Relaxed structures from a DFT study of interstitial Mn in MgZn7Se8 (F-43m)

They can include metastable forms and reference structures, such as a clean host or a free molecule. Learned potentials proposed many of the starting structures, and made any amorphous part.

A periodic cell (Mg8MnSe64Zn56, charge +1, atomic moments summing to 3.8 μB), relaxed in r2SCAN:
129
Lattice="-11.4043 0 11.4043 0 11.4043 11.4043 -11.4043 11.4043 0" pbc="T T T"
Mg -5.7 5.699 0
Zn -5.682 2.85 2.854
Zn -14.226 11.401 2.866
Se -7.041 7.087 4.202
Se -4.23 4.26 4.266
Se -9.979 9.965 4.258
Se -12.793 12.817 4.288
Zn -8.504 8.486 5.507
Zn -5.65 5.685 5.684
Zn -11.381 11.387 5.723
Mg -5.732 11.402 5.704
Zn -14.227 14.241 5.708
Mg -11.403 17.107 5.708
Se -9.794 6.91 6.913
Se -7.044 4.2 7.089
Se -4.266 7.124 7.131
Se -12.864 9.993 7.118
Se -9.98 12.851 7.139
Se -7.244 9.916 7.191
Se -15.633 12.852 7.152
Se -12.863 15.654 7.167
Zn -8.505 5.505 8.496
Mn -9.101 8.535 8.559
Zn -17.112 8.554 8.556
Zn -11.54 8.559 8.559
Zn -5.648 8.556 8.555
Zn -19.955 11.401 8.555
Zn -14.278 11.411 8.563
Zn -8.508 11.603 8.619
Zn -17.068 14.218 8.569
Zn -11.417 14.278 8.57
Zn -14.245 17.104 8.568
Se -7.231 7.18 9.926
Se -12.901 12.894 9.941
Se -9.983 4.249 9.972
Se -12.864 7.118 9.995
Se -15.69 9.98 9.983
Se -4.265 9.976 9.984
Se -18.528 12.824 9.981
Se -7.042 12.902 10.019
Se -15.663 15.664 9.953
Se -9.974 15.682 9.983
Se -12.824 18.529 9.981
Se -9.798 10.183 10.186
Zn -14.225 2.862 11.404
Zn -11.385 5.722 11.388
Mg -5.727 5.694 11.409
Zn -19.951 8.554 11.401
Zn -14.279 8.56 11.409
Zn -17.109 11.409 11.41
Zn -5.649 11.425 11.424
Zn -19.953 14.239 11.41
Zn -14.281 14.277 11.423
Zn -8.556 14.275 11.419
Zn -11.403 17.106 11.406
Zn -14.245 19.944 11.411
Mg -11.402 22.801 11.401
Mg -11.525 11.49 11.492
Zn -8.505 8.609 11.602
Se -12.792 4.282 12.824
Se -18.527 9.976 12.83
Se -15.692 12.835 12.841
Se -4.229 12.841 12.846
Se -12.833 15.679 12.831
Se -9.973 18.527 12.828
Se -15.665 18.555 12.845
Se -15.629 7.145 12.855
Se -9.983 7.135 12.858
Se -12.903 9.938 12.895
Se -7.044 10.017 12.903
Se -21.349 12.855 12.859
Se -9.943 12.873 12.873
Se -18.577 15.647 12.866
Se -7.145 15.639 12.868
Se -12.862 21.343 12.856
Zn -14.226 5.704 14.246
Zn -17.061 8.567 14.213
Zn -19.954 11.407 14.242
Zn -14.282 17.09 14.235
Zn -8.553 17.092 14.235
Zn -11.415 19.944 14.235
Zn -11.422 8.57 14.28
Zn -14.284 11.421 14.282
Zn -8.559 11.422 14.274
Zn -22.793 14.254 14.257
Zn -17.118 14.255 14.261
Zn -11.405 14.254 14.253
Zn -19.954 17.106 14.275
Zn -17.069 19.942 14.291
Se -7.147 12.862 15.645
Se -9.94 15.63 15.63
Se -12.9 18.57 15.618
Se -12.863 7.162 15.66
Se -15.665 9.948 15.671
Se -9.976 9.98 15.685
Se -12.832 12.828 15.682
Se -18.58 12.858 15.654
Se -21.348 15.65 15.654
Se -15.691 15.671 15.677
Se -18.527 18.53 15.687
Se -15.631 21.355 15.655
Mg -11.524 17.011 17.013
Zn -14.247 8.564 17.106
Zn -11.408 11.404 17.108
Zn -14.283 14.23 17.093
Zn -8.556 14.235 17.09
Zn -19.952 14.274 17.107
Zn -17.108 17.104 17.106
Zn -19.956 19.958 17.112
Zn -14.274 19.951 17.105
Mg -17.105 22.803 17.107
Se -12.826 9.974 18.536
Se -9.976 12.824 18.53
Se -18.526 15.682 18.536
Se -15.688 18.529 18.532
Se -15.666 12.839 18.561
Se -12.902 15.616 18.573
Se -21.347 18.563 18.566
Se -18.564 21.348 18.566
Zn -14.248 11.407 19.948
Zn -11.419 14.232 19.944
Zn -17.061 14.298 19.945
Zn -19.954 17.113 19.958
Zn -14.273 17.108 19.955
Zn -22.799 19.957 19.958
Se -12.863 12.85 21.349
Se -15.627 15.654 21.363
Se -18.563 18.561 21.353
Se -21.345 21.346 21.351

A periodic cell (Mg8MnSe64Zn56, charge +1, atomic moments summing to 3.8 μB), relaxed in r2SCAN:
129
Lattice="-11.4043 0 11.4043 0 11.4043 11.4043 -11.4043 11.4043 0" pbc="T T T"
Mg -5.699 5.698 -0.001
Zn -5.696 2.866 2.832
Zn -0.034 2.866 2.891
Zn -8.555 11.398 2.877
Se -4.242 4.277 4.248
Se -7.138 7.149 4.258
Se -9.997 9.98 4.276
Se -12.848 12.825 4.283
Zn -5.579 5.812 5.595
Mg -5.727 0.017 5.719
Zn -8.556 8.582 5.692
Zn -11.411 11.414 5.708
Mg -5.698 11.403 5.705
Zn -14.232 14.268 5.7
Zn -8.556 14.258 5.708
Se -7.288 4.499 6.909
Se -10.031 7.236 7.12
Se -4.243 7.159 7.129
Se -12.849 9.985 7.122
Se -15.603 12.845 7.143
Se -9.981 12.831 7.13
Se -7.165 9.951 7.159
Se -12.851 15.652 7.16
Zn -8.614 5.877 8.494
Zn -0.035 8.515 8.539
Zn -5.696 8.578 8.544
Zn -14.232 17.114 8.544
Mn -7.985 2.844 8.556
Zn -14.261 5.701 8.56
Zn -17.097 8.532 8.569
Zn -11.441 8.598 8.566
Zn -14.231 11.403 8.565
Zn -8.557 11.412 8.555
Zn -16.951 14.248 8.556
Zn -11.401 14.257 8.557
Zn -5.705 14.258 8.553
Zn -8.557 17.105 8.555
Se -7.16 7.179 9.934
Se -9.947 9.95 9.946
Se -9.918 4.25 9.956
Se -12.817 7.113 9.979
Se -15.646 9.947 9.983
Se -4.275 9.988 9.974
Se -7.131 12.834 9.977
Se -12.851 12.858 9.955
Se -15.604 15.664 9.961
Se -9.981 15.682 9.982
Se -12.849 18.531 9.988
Se -18.689 12.607 10.206
Zn -14.261 2.859 11.401
Zn -11.412 5.744 11.443
Mg -5.724 5.686 11.388
Zn -14.227 8.53 11.426
Zn -8.549 8.574 11.399
Zn -2.878 8.552 11.41
Mg -11.399 11.396 11.411
Zn -5.704 11.415 11.398
Mg -0.039 11.388 11.419
Zn -14.232 14.248 11.41
Zn -8.558 14.258 11.401
Zn -11.411 17.107 11.401
Zn -8.552 19.936 11.417
Zn -16.984 11.296 11.516
Zn -20.015 14.203 11.58
Se -12.817 4.275 12.816
Se -9.955 7.129 12.834
Se -7.127 9.986 12.827
Se -4.276 12.838 12.825
Se -12.851 15.691 12.828
Se -9.997 18.536 12.834
Se -15.646 7.158 12.863
Se -12.849 9.936 12.873
Se -18.541 9.956 12.855
Se -21.431 12.823 12.936
Se -15.646 12.827 12.864
Se -9.949 12.863 12.859
Se -18.56 15.636 12.886
Se -7.165 15.651 12.859
Se -15.684 18.557 12.853
Se -12.902 21.344 12.876
Zn -14.227 5.724 14.232
Zn -8.551 11.415 14.239
Zn -11.442 14.243 14.212
Zn -8.553 17.122 14.231
Zn -17.098 8.553 14.257
Zn -11.39 8.554 14.26
Zn -5.711 8.557 14.255
Zn -14.227 11.386 14.28
Zn -2.878 11.409 14.266
Zn -17.097 14.244 14.283
Zn -19.953 17.104 14.276
Zn -14.282 17.117 14.25
Zn -11.427 19.964 14.258
Se -12.849 7.165 15.644
Se -15.644 9.945 15.649
Se -7.162 12.878 15.633
Se -10.03 15.688 15.571
Se -12.902 18.579 15.641
Se -9.957 9.978 15.683
Se -12.819 12.831 15.696
Se -18.567 12.858 15.657
Se -21.35 15.646 15.653
Se -15.678 15.676 15.691
Se -18.529 18.528 15.688
Se -15.683 21.361 15.658
Zn -8.615 14.318 16.937
Mg -11.398 5.704 17.103
Zn -14.227 8.578 17.088
Zn -11.416 11.371 17.07
Zn -14.262 14.252 17.113
Zn -17.108 17.102 17.114
Mg -11.447 17.121 17.089
Zn -19.955 19.942 17.115
Zn -14.283 19.971 17.106
Se -12.819 9.993 18.534
Se -18.535 15.678 18.537
Se -15.679 18.525 18.54
Se -15.65 12.863 18.566
Se -9.92 12.853 18.559
Se -12.867 15.649 18.565
Se -21.352 18.56 18.567
Se -18.562 21.33 18.581
Zn -14.262 11.413 19.953
Zn -11.448 14.258 19.96
Zn -20.017 22.64 20.014
Se -15.648 15.646 21.349
Se -12.867 12.862 21.354
Se -18.567 18.558 21.357
Se -21.43 21.275 21.39

A periodic cell (Mg4MnSe32Zn28, charge +1, atomic moments summing to 3.8 μB), relaxed in r2SCAN:
65
Lattice="0 11.4043 0 -11.4043 0 0 0 0 11.4043" pbc="T T T"
Zn -8.61 2.831 0.029
Zn -2.821 2.836 0.014
Mg -5.746 5.512 0.041
Zn -11.371 5.693 0.02
Zn -8.568 8.537 0.034
Zn -2.758 8.461 0.049
Mg -11.403 11.363 0.018
Se -4.257 1.432 1.435
Se -1.38 4.254 1.428
Se -9.951 7.111 1.449
Se -7.06 9.974 1.428
Se -9.954 1.416 1.48
Se -7.221 4.166 1.514
Se -1.454 9.912 1.483
Se -4.387 6.962 1.647
Zn -8.556 0.04 2.915
Zn -11.394 2.817 2.884
Zn -5.676 2.847 2.879
Zn -2.722 5.624 2.929
Zn -8.569 5.665 2.889
Zn -11.373 8.548 2.857
Zn -2.856 11.374 2.857
Zn -5.75 8.504 3.024
Se -1.433 1.405 4.275
Se -7.129 1.462 4.266
Se -9.948 4.214 4.276
Se -4.256 4.276 4.291
Se -1.413 7.165 4.264
Se -4.229 9.923 4.271
Se -9.961 9.973 4.269
Se -7.187 7.088 4.351
Zn -11.38 0.01 5.684
Mg -5.678 0.001 5.721
Zn -8.534 2.843 5.727
Zn -2.821 2.869 5.693
Mg -11.378 5.694 5.736
Zn -5.673 5.696 5.72
Zn -8.603 8.54 5.727
Zn -2.82 8.539 5.721
Se -9.982 1.438 7.127
Se -4.211 1.483 7.138
Se -7.086 4.269 7.138
Se -4.249 7.127 7.139
Se -7.227 9.981 7.116
Se -1.369 9.967 7.12
Se -1.451 4.25 7.174
Se -9.925 7.144 7.213
Zn -5.736 8.604 8.4
Zn -2.696 0.11 8.454
Zn -8.53 5.654 8.539
Zn -8.588 0.012 8.56
Zn -5.672 2.832 8.557
Zn -11.376 2.882 8.552
Zn -2.832 5.694 8.581
Zn -11.38 8.543 8.585
Se -4.404 10.218 9.755
Se -7.192 1.488 9.954
Se -1.397 1.477 9.963
Se -4.213 4.213 9.952
Se -9.951 4.295 9.992
Se -1.383 7.098 9.99
Se -7.065 7.184 9.985
Se -9.919 9.929 9.968
Zn -5.741 0.168 11.363
Mn -5.203 8.607 11.374

A periodic cell (Mg4MnSe32Zn28, atomic moments summing to 3 μB), relaxed in r2SCAN with forces of up to 0.10 eV/Å left:
65
Lattice="0 11.4043 0 -11.4043 0 0 0 0 11.4043" pbc="T T T"
Zn -0.004 5.664 0.016
Zn -8.527 8.52 0.006
Se -4.322 1.437 1.37
Se -7.181 4.241 1.425
Se -1.431 4.251 1.415
Se -9.982 7.118 1.411
Se -4.238 7.159 1.448
Se -1.466 9.932 1.431
Se -7.124 9.957 1.416
Se -9.94 1.432 1.456
Zn -2.905 11.398 2.745
Zn -11.341 2.888 2.801
Zn -5.723 2.858 2.817
Zn -8.571 5.684 2.829
Zn -2.859 5.673 2.827
Zn -5.734 8.514 2.831
Zn -11.401 8.56 2.835
Zn -8.526 11.379 2.836
Se -1.58 1.549 4.108
Se -7.164 1.466 4.208
Se -9.937 4.235 4.249
Se -4.323 4.296 4.248
Se -1.448 7.131 4.189
Se -9.902 9.923 4.244
Se -4.27 9.955 4.221
Se -7.137 7.096 4.254
Zn -2.824 8.514 5.639
Zn -8.52 2.847 5.691
Zn -2.894 2.91 5.674
Zn -5.735 5.685 5.694
Mg -0.011 5.698 5.691
Zn -8.514 8.519 5.698
Mg -5.754 11.4 5.68
Zn -11.197 11.333 5.754
Mn -2.17 11.29 5.784
Se -4.26 1.446 7.13
Se -1.463 4.231 7.146
Se -7.119 4.258 7.126
Se -9.908 7.12 7.146
Se -4.29 7.099 7.078
Se -9.892 1.438 7.154
Se -7.146 9.914 7.163
Se -1.572 9.697 7.423
Zn -11.398 2.83 8.524
Zn -2.853 5.708 8.522
Zn -5.667 8.525 8.543
Zn -2.857 0.033 8.61
Zn -5.733 2.839 8.575
Zn -8.529 5.668 8.56
Zn -8.514 11.377 8.558
Zn -11.26 8.424 8.667
Se -4.242 4.242 9.912
Se -7.147 7.148 9.93
Se -7.137 1.414 9.983
Se -1.447 1.482 9.952
Se -9.985 4.264 9.964
Se -1.415 7.075 9.999
Se -9.904 9.938 9.967
Se -4.305 9.983 9.995
Zn -8.578 2.834 11.39
Zn -2.864 2.854 11.382
Mg -5.692 5.693 11.391
Zn -2.854 8.54 11.373
Zn -5.735 11.382 11.399
Mg -0.005 11.394 11.39

A periodic cell (Mg8MnSe64Zn56, charge +2, atomic moments summing to 4.5 μB), relaxed in r2SCAN:
129
Lattice="-11.4043 0 11.4043 0 11.4043 11.4043 -11.4043 11.4043 0" pbc="T T T"
Zn -8.553 5.703 2.852
Zn -11.407 8.555 2.854
Zn -5.701 8.554 2.851
Zn -8.554 11.408 2.853
Se -4.302 4.299 4.245
Se -12.808 12.805 4.246
Se -7.134 7.133 4.272
Se -9.975 9.974 4.273
Zn -2.853 2.852 5.51
Zn -5.717 5.716 5.689
Zn -8.555 8.555 5.704
Zn -11.393 11.392 5.692
Mg -5.698 11.404 5.706
Se -7.16 4.298 7.104
Se -4.301 7.157 7.104
Se -12.808 9.945 7.107
Se -15.68 12.829 7.13
Se -9.948 12.806 7.107
Se -12.832 15.677 7.13
Se -9.946 7.16 7.156
Se -7.162 9.944 7.157
Zn -5.893 2.852 8.554
Zn -8.581 5.715 8.566
Zn -2.851 5.895 8.554
Zn -11.392 8.525 8.566
Zn -5.715 8.582 8.566
Zn -14.256 11.215 8.555
Zn -8.525 11.393 8.566
Mn -14.254 14.251 8.553
Zn -11.214 14.258 8.554
Se -7.168 7.166 9.934
Se -9.936 9.934 9.933
Se -9.982 4.274 9.979
Se -12.83 7.121 9.979
Se -15.704 9.945 10.003
Se -4.276 9.981 9.978
Se -18.562 12.804 10.002
Se -12.831 12.829 9.979
Se -7.123 12.829 9.979
Se -15.678 15.676 9.977
Se -9.947 15.703 10.005
Se -12.805 18.561 10.004
Zn -8.581 2.863 11.417
Zn -11.405 5.702 11.405
Zn -14.244 8.526 11.418
Zn -19.957 8.554 11.404
Zn -8.552 8.552 11.413
Zn -2.863 8.582 11.417
Zn -17.119 11.392 11.419
Zn -5.702 11.405 11.404
Mg -0.002 11.404 11.402
Zn -8.526 14.244 11.417
Zn -11.392 17.121 11.421
Mg -5.698 17.1 11.402
Mg -5.78 5.778 11.484
Mg -11.325 11.323 11.483
Zn -14.256 14.257 11.596
Se -12.831 4.274 12.826
Se -9.979 7.125 12.83
Se -18.537 9.973 12.837
Se -7.127 9.976 12.83
Se -4.276 12.829 12.826
Se -9.973 18.537 12.837
Se -15.654 7.16 12.864
Se -12.875 9.935 12.873
Se -15.703 12.805 12.862
Se -21.35 12.856 12.864
Se -9.937 12.873 12.872
Se -18.573 15.632 12.872
Se -12.805 15.702 12.864
Se -7.162 15.652 12.865
Se -15.635 18.571 12.871
Se -12.858 21.348 12.865
Zn -11.392 2.863 14.227
Zn -14.244 5.716 14.227
Zn -2.864 11.393 14.227
Zn -5.716 14.243 14.228
Zn -8.553 5.71 14.256
Zn -11.396 8.552 14.257
Zn -5.711 8.552 14.255
Zn -14.243 11.393 14.284
Zn -8.553 11.396 14.256
Zn -11.392 14.243 14.284
Zn -17.119 14.267 14.285
Zn -14.267 17.12 14.285
Se -12.875 7.167 15.641
Se -15.652 9.943 15.647
Se -18.565 12.856 15.649
Se -7.169 12.873 15.641
Se -21.341 15.632 15.639
Se -9.944 15.651 15.647
Se -12.857 18.563 15.649
Se -15.634 21.338 15.639
Se -9.979 9.976 15.682
Se -12.83 12.829 15.687
Se -15.68 15.678 15.687
Se -18.532 18.529 15.682
Mg -11.324 5.778 17.027
Mg -5.78 11.322 17.028
Zn -14.243 8.582 17.094
Zn -8.554 8.553 17.099
Zn -11.404 11.404 17.108
Zn -8.581 14.243 17.094
Zn -19.929 14.267 17.095
Zn -14.256 14.256 17.118
Zn -17.107 17.106 17.108
Mg -11.407 17.1 17.111
Zn -14.267 19.929 17.095
Se -12.831 9.981 18.534
Se -9.983 12.829 18.534
Se -18.528 15.678 18.534
Se -15.68 18.526 18.534
Se -15.649 12.861 18.565
Se -12.863 15.647 18.566
Se -21.342 18.571 18.578
Se -18.574 21.339 18.578
Zn -11.392 8.582 19.946
Zn -8.581 11.393 19.946
Zn -19.93 17.12 19.946
Zn -17.119 19.93 19.947
Zn -14.256 11.417 19.958
Zn -17.096 14.256 19.957
Zn -11.415 14.256 19.959
Zn -14.255 17.097 19.958
Se -12.862 12.86 21.352
Se -15.647 15.646 21.35
Se -18.565 18.564 21.357
Se -21.348 21.347 21.355
Zn -14.255 14.256 22.798

A periodic cell (Mg4MnSe32Zn28, charge +2, atomic moments summing to 4.6 μB), relaxed in r2SCAN:
65
Lattice="0 11.4043 0 -11.4043 0 0 0 0 11.4043" pbc="T T T"
Zn -8.595 2.857 0.014
Zn -2.845 8.513 0.013
Zn -5.578 0.124 0.11
Zn -8.69 8.414 0.135
Se -9.963 1.458 1.438
Se -7.168 4.244 1.415
Se -1.433 4.275 1.395
Se -4.25 7.148 1.434
Se -1.463 9.942 1.417
Se -7.133 9.978 1.358
Se -4.218 1.491 1.462
Se -10.058 7.055 1.473
Zn -8.59 0.028 2.834
Zn -5.731 2.881 2.846
Zn -0.027 2.851 2.824
Zn -2.855 5.686 2.822
Zn -5.68 8.517 2.832
Zn -2.832 11.375 2.846
Zn -8.539 5.666 2.854
Zn -0.041 8.573 2.856
Se -1.44 1.425 4.242
Se -7.167 1.45 4.208
Se -9.959 4.237 4.206
Se -4.28 4.274 4.244
Se -7.134 7.139 4.25
Se -1.473 7.157 4.208
Se -4.262 9.942 4.212
Se -9.97 9.976 4.249
Zn -8.533 2.887 5.636
Zn -5.728 5.667 5.646
Zn -2.827 8.577 5.645
Zn -0.042 11.381 5.638
Mg -5.694 0.016 5.667
Zn -2.855 2.855 5.666
Mg -0.012 5.699 5.661
Zn -8.592 8.517 5.665
Se -10.064 1.513 7.009
Se -4.206 7.058 7.022
Se -4.244 1.46 7.121
Se -1.465 4.244 7.123
Se -7.13 4.274 7.115
Se -9.954 7.155 7.136
Se -1.432 9.986 7.112
Se -7.167 9.949 7.182
Zn -8.722 0.173 8.377
Zn -5.532 8.417 8.402
Zn -2.852 0.035 8.504
Zn -5.67 2.853 8.502
Zn -0.041 2.886 8.543
Zn -8.588 5.684 8.506
Zn -2.826 5.666 8.541
Zn -0.032 8.516 8.495
Se -7.139 1.387 9.945
Se -1.465 1.454 9.916
Se -4.255 4.241 9.917
Se -7.164 7.215 9.913
Se -9.905 9.942 9.909
Mn -7.165 9.983 9.905
Se -9.973 4.274 9.954
Se -1.432 7.134 9.952
Se -4.311 9.981 9.956
Mg -0.01 0.014 11.387
Zn -2.832 2.874 11.362
Mg -5.694 5.698 11.384
Zn -0.036 5.67 11.362

A periodic cell (Mg4MnSe32Zn28, charge +2, atomic moments summing to 4.5 μB), relaxed in r2SCAN:
65
Lattice="0 11.4043 0 -11.4043 0 0 0 0 11.4043" pbc="T T T"
Mg -5.693 5.711 0.013
Se -9.959 1.445 1.448
Se -4.29 1.448 1.399
Se -1.442 4.293 1.405
Se -9.954 7.114 1.4
Se -7.111 9.962 1.405
Se -1.433 9.97 1.438
Se -7.164 4.238 1.452
Se -4.23 7.173 1.474
Zn -2.981 0.015 2.838
Zn -5.72 2.842 2.837
Zn -8.558 5.683 2.837
Zn -11.388 8.421 2.839
Zn -0.024 2.977 2.853
Zn -2.843 5.704 2.855
Zn -5.699 8.562 2.854
Mn -11.403 11.401 2.899
Zn -8.427 11.38 2.853
Se -7.158 1.47 4.248
Se -9.933 4.246 4.247
Se -4.293 4.286 4.247
Se -7.112 7.107 4.247
Se -1.467 7.16 4.249
Se -4.244 9.937 4.249
Se -1.446 1.445 4.312
Se -9.956 9.954 4.313
Mg -5.699 0.003 5.686
Zn -8.543 2.861 5.713
Mg -11.401 5.705 5.686
Zn -5.707 5.69 5.713
Zn -2.864 8.54 5.713
Zn -2.986 2.974 5.815
Zn -8.424 8.412 5.815
Zn -0.003 11.398 5.881
Se -9.955 1.448 7.15
Se -7.13 4.274 7.13
Se -4.277 7.128 7.122
Se -4.269 1.453 7.164
Se -1.457 4.271 7.155
Se -9.951 7.135 7.164
Se -7.134 9.947 7.154
Se -1.45 9.954 7.159
Zn -2.866 0.017 8.545
Zn -0.018 2.867 8.535
Zn -11.386 8.538 8.546
Zn -8.536 11.386 8.537
Zn -5.712 2.864 8.565
Zn -8.541 5.691 8.565
Zn -2.869 5.711 8.561
Zn -5.693 8.537 8.56
Se -1.487 1.494 9.911
Se -4.252 4.255 9.945
Se -7.149 7.152 9.945
Se -9.91 9.917 9.911
Se -7.125 1.413 9.967
Se -9.99 4.277 9.967
Se -1.409 7.126 9.969
Se -4.276 9.993 9.968
Mg -11.395 0.01 11.223
Zn -8.473 2.93 11.304
Zn -2.94 8.462 11.298
Zn -5.704 0 11.4
Zn -2.868 2.869 11.384
Zn -11.401 5.699 11.401
Zn -8.535 8.536 11.384

A periodic cell (Mg4MnSe32Zn28, charge +2, net moment 5 μB), relaxed in HSE06 with forces of up to 0.11 eV/Å left:
65
Lattice="0 11.4043 0 -11.4043 0 0 0 0 11.4043" pbc="T T T"
Mg -11.4 0.006 0.012
Se -4.255 1.411 1.401
Se -7.14 4.266 1.435
Se -1.407 4.257 1.404
Se -4.257 7.148 1.442
Se -9.995 7.151 1.401
Se -7.148 9.998 1.405
Se -9.94 1.465 1.465
Se -1.462 9.944 1.453
Zn -5.696 2.707 2.844
Zn -8.698 5.709 2.845
Zn -0.008 8.553 2.843
Zn -2.853 11.397 2.843
Zn -8.554 0.002 2.851
Zn 0.001 2.851 2.851
Mn -5.705 5.702 2.894
Zn -2.711 5.687 2.852
Zn -5.718 8.694 2.852
Se -7.175 1.445 4.257
Se -1.414 1.413 4.253
Se -9.96 4.23 4.257
Se -4.25 4.25 4.306
Se -7.156 7.156 4.307
Se -1.444 7.175 4.254
Se -9.993 9.992 4.252
Se -4.23 9.961 4.254
Mg -5.699 0.004 5.686
Zn -8.565 2.839 5.713
Mg -11.4 5.707 5.686
Zn -2.845 8.559 5.71
Zn -0.003 11.403 5.707
Zn -2.722 2.716 5.827
Zn -8.692 8.686 5.828
Zn -5.706 5.7 5.867
Se -9.979 1.428 7.125
Se -4.257 7.149 7.146
Se -1.428 9.977 7.124
Se -4.263 1.436 7.164
Se -7.15 4.255 7.15
Se -1.433 4.263 7.153
Se -9.969 7.142 7.164
Se -7.143 9.974 7.154
Zn -2.842 5.694 8.543
Zn -5.713 8.564 8.543
Zn -8.563 0.004 8.554
Zn -11.403 2.845 8.553
Zn -5.698 2.844 8.55
Zn -8.561 5.707 8.55
Zn -0.008 8.562 8.558
Zn -2.842 11.398 8.558
Se -1.444 1.448 9.946
Se -4.214 4.218 9.915
Se -7.187 7.191 9.916
Se -9.958 9.961 9.946
Se -7.116 1.422 9.968
Se -9.984 4.29 9.968
Se -1.421 7.116 9.968
Se -4.29 9.984 9.967
Mg -5.695 5.71 11.221
Zn -8.648 2.758 11.293
Zn -2.772 8.634 11.299
Zn -5.704 0 11.401
Zn -2.835 2.834 11.385
Zn -0.002 5.702 11.401
Zn -8.57 8.57 11.386

A periodic cell (Mg4MnSe32Zn28, charge +1, net moment 4 μB), relaxed in HSE06:
65
Lattice="0 11.4043 0 -11.4043 0 0 0 0 11.4043" pbc="T T T"
Zn -8.524 2.88 0.026
Mg -5.696 5.707 0.033
Zn -2.869 8.534 0.031
Se -4.337 1.464 1.379
Se -1.465 4.341 1.378
Se -9.94 7.065 1.381
Se -7.061 9.939 1.379
Se -9.97 1.429 1.542
Se -7.152 4.249 1.491
Se -4.242 7.163 1.493
Se -1.419 9.981 1.551
Zn -3.012 0.047 2.824
Zn -0.057 3.012 2.825
Zn -11.356 8.387 2.832
Zn -8.396 11.336 2.833
Zn -5.708 2.85 2.885
Zn -8.546 5.696 2.885
Zn -2.86 5.7 2.888
Zn -5.698 8.546 2.889
Mn -11.377 0.027 3.394
Se -1.634 1.628 4.162
Se -9.784 9.769 4.173
Se -7.153 1.446 4.269
Se -9.953 4.253 4.269
Se -4.286 4.283 4.303
Se -7.115 7.116 4.303
Se -1.451 7.143 4.275
Se -4.254 9.954 4.274
Mg -5.699 0.003 5.726
Zn -8.566 2.836 5.719
Mg -11.397 5.704 5.728
Zn -5.701 5.699 5.73
Zn -2.843 8.558 5.719
Zn -0.004 0.005 5.863
Zn -2.943 2.948 5.858
Zn -8.449 8.457 5.859
Se -7.136 4.268 7.131
Se -4.266 7.137 7.137
Se -9.963 1.444 7.189
Se -4.27 1.446 7.213
Se -1.438 4.275 7.211
Se -9.955 7.134 7.212
Se -7.126 9.964 7.212
Se -1.444 9.963 7.183
Zn -2.849 0.004 8.594
Zn -0.006 2.847 8.596
Zn -5.732 2.861 8.586
Zn -8.541 5.672 8.587
Zn -2.859 5.731 8.587
Zn -5.674 8.541 8.589
Zn -11.397 8.559 8.59
Zn -8.559 11.396 8.592
Se -7.153 1.432 10.004
Se -1.46 1.46 9.982
Se -9.971 4.254 10.005
Se -4.263 4.266 9.955
Se -7.139 7.139 9.959
Se -1.428 7.16 10.004
Se -9.941 9.942 9.982
Se -4.248 9.972 10.006
Mg -11.403 0 11.39
Zn -5.704 0.001 11.37
Zn -2.874 2.871 11.397
Zn 0.001 5.705 11.371
Zn -8.532 8.528 11.402

A periodic cell (Mg4MnSe32Zn28, net moment 3 μB), relaxed in HSE06 with forces of up to 0.10 eV/Å left:
65
Lattice="0 11.4043 0 -11.4043 0 0 0 0 11.4043" pbc="T T T"
Zn -2.843 2.827 0.007
Zn -2.85 8.558 0.004
Mg -5.567 5.602 0.122
Zn -8.619 8.561 0.245
Se -4.296 1.419 1.409
Se -9.946 1.5 1.413
Se -1.424 4.28 1.405
Se -1.465 9.974 1.424
Se -7.16 4.209 1.48
Se -10.076 7.1 1.515
Se -4.202 7.179 1.502
Se -7.128 10.026 1.483
Zn -2.863 0.006 2.83
Zn -8.569 0.066 2.836
Zn -0.012 2.853 2.834
Zn -8.552 5.683 2.85
Zn -5.707 2.833 2.863
Zn -2.83 5.688 2.867
Zn -5.717 8.545 2.863
Zn -0.1 8.559 2.856
Se -1.453 1.445 4.25
Se -7.158 1.45 4.246
Se -9.944 4.224 4.241
Se -4.226 9.932 4.234
Se -10.077 10.055 4.172
Se -4.287 4.282 4.264
Se -7.152 7.129 4.275
Se -1.466 7.147 4.273
Zn -8.672 8.615 5.515
Mg -5.647 0.02 5.663
Zn -0.042 0.026 5.686
Zn -8.562 2.816 5.693
Zn -2.866 2.863 5.691
Mg -11.398 5.68 5.69
Zn -5.713 5.705 5.717
Zn -2.845 8.549 5.712
Se -7.336 10.09 6.964
Se -10.047 1.464 7.112
Se -7.087 4.195 7.076
Se -1.454 4.237 7.143
Se -4.211 7.077 7.111
Se -10.033 7.269 7.102
Se -1.465 10.024 7.117
Se -4.23 1.453 7.16
Zn -8.617 0.084 8.513
Zn -8.386 5.723 8.458
Mn -8.005 8.277 8.494
Zn -0.113 8.575 8.542
Zn -2.847 0.025 8.572
Zn -5.705 2.812 8.551
Zn -0.006 2.891 8.572
Zn -2.82 5.673 8.551
Zn -5.569 8.441 8.619
Se -4.226 4.21 9.928
Se -9.942 4.329 9.9
Se -9.912 9.891 9.933
Se -7.147 1.414 9.967
Se -1.432 1.461 9.951
Se -1.436 7.118 9.992
Se -4.252 9.989 9.99
Se -7.267 7.001 10.398
Zn -8.563 2.902 11.353
Zn -11.378 5.679 11.376
Mg -11.374 11.403 11.387
Zn -5.722 11.389 11.392
